{"compound": "ZrMnCoGe", "space_group": "F-43m, #216", "method": "GAM", "isotropic aggregate VP [km/s]": 6.203, "polycrystalline shear wave velocity [km/s]": 3.597, "Debye characteristic temperature from elastic data [K]": 498.1}
{"compound": "Rh₂PdAl₃", "space_group": "P4/mmm, #123", "method": "HSE06", "remark": "doubtful: it includes the strain energy of another functional's geometry", "heat of formation [eV atom⁻¹]": -1.23}
{"compound": "Ba₃Bi₂", "space_group": "R-3, #148", "method": "PBEsol", "K0 [GPa]": 25}
{"compound": "Cs₄AuAgAs₂", "space_group": "C2/m, #12", "method": "MS1", "heat of formation [eV atom⁻¹]": -0.48}